First-principles data

## m-HfO2, complex of Ta on the Hf site and Y on the Hf site, charge +1, spin 1/2, about C1 symmetry, nucleus: Ta with 7 O at 1.90 to 2.20 Å, part of the defect, 3.71 Å from the atom with the most spin
HSE06 results
remark: transition-metal guests' couplings missed their lab check; the PAW potential made test molecules' isotropic parts too large; the isotropic part lacks core polarization; in a test radical the isotropic part was over 25% off the all-electron value
principal ¹⁸¹Ta hyperfine value (smallest in size): -1.86 MHz
principal ¹⁸¹Ta hyperfine value (middle in size): -2.29 MHz
principal ¹⁸¹Ta hyperfine value (largest in size): -2.49 MHz